DFT results

Be1 Cd4 Se2 Te3 (#8) / PET-OMAD-S (machine-learned potential) / formation energy -0.4 eV per atom
Al2 S1 Se1, neutral selenium-site vacancy in a sheet, 36-atom simulation cell / DFT (r2SCAN) (remark: doubtful) / electron affinity 4.2 eV
Al2 As3 Ga1 (#36) / PET-OMAD-S (machine-learned potential) / shear modulus (Hill average) 35.48 GPa / Young's modulus (Hill average) 90.84 GPa / highest zone-centre vibration of the computed cell 349.4 cm⁻¹ / energy of mixing from GaAs and AlAs in the P63mc structure 3.393 meV/atom
WNbTe4, neutral Te vacancy (next to 1 Nb and 2 W) in a sheet, 36-atom cell / DFT (r2SCAN) / density of states within about 0.4 eV of the Fermi level 0.428 states/eV per atom
Mn1 Na1 Sb1 (#129), neutral antisite antimony on the sodium sublattice, 24-atom simulation cell / DFT-PBEsol / net spin moment of the cell 0.001 μB / largest spin moment on one atom 3.540 μB
In3Al3SbP2As3 (P31m), (10-10) surface, 12.4 Å film / HSE06@PBE / electron affinity 3.7 eV
Al1 N3 Sc2(001) surface (#71), 9.2 Å slab / DFT-PBE / mean distance to the nearest neighbour 2.061 Å / distance between the film's outermost nuclei 7.450 Å / shortest distance between two atoms 1.968 Å
Ni1 Se2 Zn1(11-20) surface (#166), 3.6 Å slab / MACE-MPA-0 (machine-learned potential) / surface energy 0.3 J/m²